Within PET-OMAD-S (machine-learned potential), Pb2Sn2Te3Se in Cm (remark: doubtful: it includes the strain energy of another functional's geometry) is found to have an alloy formation enthalpy from the P21/m parent compounds PbSnSe2 and PbSnTe2 of 44.30 meV per atom.